DFT results

When ZnCdAl4O8 (space group F-43m) (at 8 GPa) is calculated with GGA-PBEsol, the volume per atom is 9.7 Å3/atom.
When C20H8S2 (space group P21/c) is calculated with PET-OMAD-S+D3(BJ) (machine-learned potential), the lowest zone-center optical phonon frequency (negative if imaginary) is 34.93 cm^-1.
When ZnGeAs2 (space group Ama2) is calculated with r²SCAN, the density is 5.270 g/cc, the average nearest-neighbor distance is 2.423 Å, the a-axis length is 8.039 Å, the unit-cell edge length b is 8.011 Å and the c lattice constant is 11.27 Å. When ZnGeAs2 (chalcopyrite, I-42d) is measured, the density is 5.325 g/cm³ (298 K, X-ray).
We ran GGA-PBEsol on CoNi4Cu3 (space group Cmmm) and found that its DOS within ~0.2 eV of E_F is 1.101 states/eV per atom, its spin polarisation of the electronic states near the Fermi level is -66.70 % and its largest local spin magnetic moment μ_spin is 1.750 Bohr magnetons.
When VFeNi2 (space group P4/mmm) is calculated with DFT-LDA (remark: doubtful), the magnetic moment per atom is 0.21 μB/atom.
When CuBiSb (space group I4mm) is calculated with rVV10, the ΔH_f is 0.23 eV atom⁻¹.
We ran r²SCAN on Mn2Sr2OSe2F2 (space group I4/mmm) (spins ferromagnetic) and found that its ΔH_f is -2.57 eV atom⁻¹.
When ZrMgTe2 (space group P63/mmc) (at 1 GPa) is calculated with HSE (remark: doubtful), the electron band mass is 0.55 m_e.